Simulation summary

Crystal & Functional & Result \\
\hline
BH2N(CH3)2 adsorbed on Mo(111) & rev-vdW-DF2 & zero-point energy change on adsorption -0.05 eV; net Bader charge on the adsorbate -0.75 e; work function change on adsorption (one adsorbate per 1.2 nm²) -0.46 eV; highest harmonic wavenumber of the adsorbate 2982 cm-1 \\
atomic Br adsorbed on Si-terminated C49-TiSi2(021) (axes a < c < b) & rev-vdW-DF2 & zero-point energy change on adsorption 0.02 eV; net Bader charge on the adsorbate -0.60 e; work function change on adsorption (one adsorbate per 1.36 nm²) -0.10 eV; highest harmonic wavenumber of the adsorbate 174 cm-1 \\
CH$_{3}$CH$_{2}$CHCH$_{2}$ on Ru(10$\bar{1}$1) & rev-vdW-DF2 & zero-point energy change on adsorption -0.06 eV; net Bader charge on the adsorbate -0.32 e; work function change on adsorption (one adsorbate per 0.93 nm²) -0.82 eV; highest harmonic wavenumber of the adsorbate 3035 cm-1 \\